First-principles data

With PET-MAD-S 1.6+D3(BJ) (machine-learned potential), we obtain for CuAu-ordered CuInS₂ (-0.5% biaxial strain in the (001) plane) a lowest ω_opt(Γ) (< 0 if imaginary) of 60.83 cm-1.